DFT results

Formula  Space group  Case  Theory  Remark  Result
Ge$_4$SeSn$_3$Te$_6$  #8  Al$_\text{Ge}$ center (site 1 of 4), 1 in every 12 substituted  r2SCAN  -  lattice constant a 7.799 Å; lattice constant b 4.262 Å; lattice constant c 24.93 Å; mean distance from the doped site to its 6 nearest neighbours 2.963 Å; change in volume per atom -0.719 %
intermetallic CoAg(11-20) slab  #166  slab thickness = 8.1 Å  PBE  -  work function 4.2 eV
In$_2$PSb  #160  -  PW91  -  volume 32 Å³ per atom
Al$_2$Ga$_4$GeLi$_4$Sn  #8  -  PBEsol  -  density 4.151 g/cm³; mean distance to the nearest neighbour 2.637 Å; lattice constant a 15.62 Å; lattice constant b 4.296 Å; lattice constant c 7.466 Å; β of the conventional cell 118.2 °
magnesium cadmium zinc telluride MgCdZnTe$_3$  #186  (10-10)-oriented surface, slab thickness = 3.9 Å  PBEsol  -  mean distance to the nearest neighbour 2.658 Å; distance between the film's outermost nuclei 2.120 Å; shortest distance between two atoms 2.568 Å
lithium iron arsenide LiFeAs  -  (100)-oriented film, approximately 8 Å thick, with Ag on the outermost Li sites  LDA  -  net moment 0.5 μB per atom
GaIn$_3$S$_2$Se$_2$  #156  V$_\text{S}^{0}$ center (next to 3 In), supercell of 32 atoms  HSE06@PBE  -  calculated widest gap near the Fermi level 0.925 eV; calculated gap between filled and empty levels 0.925 eV
intermetallic Ni$_2$Cu(100) slab  #139  slab thickness = 3.7 Å  PBEsol  -  spin polarisation near the Fermi level -73.06 %; largest spin moment on one atom 0.780 μB
TaCl2I2  Immm  neutral I vacancy (site 2 of 2), 30-atom cell  r²SCAN+D3(BJ)  -  mean outward shift of the defect site's first shell of neighbours 0.095 Å; largest shift of a host atom 0.168 Å
LiBa3N  P63/mmc  -  PBEsol  -  density of states within about 0.4 eV of the Fermi level 0.803 states/eV per atom
CGe$_2$O$_2$  #119  -  PBE+D3  -  bulk modulus 60 GPa
zinc blende AsGa  #216  -  SevenNet-0 (machine-learned potential)  -  highest zone-centre vibration of the computed cell 217.2 cm⁻¹
Al4NAs2Sb  Pmm2  -  r2SCAN  -  lattice constant a 3.871 Å; lattice constant b 3.895 Å; lattice constant c 10.70 Å
FeNiB2  Pmn21  (010) surface, 10.2 Å film  PBEsol  doubtful  mean distance to the nearest neighbour 1.938 Å; distance between the film's outermost nuclei 9.055 Å; shortest distance between two atoms 1.808 Å
beta-SiZr(110) slab  #63  slab thickness = 10.5 Å  PET-MAD-S 1.6 (machine-learned potential)  -  surface energy 2.5 J/m²
Ca3CdF8  Pm-3m  -  PBE  -  static permittivity 9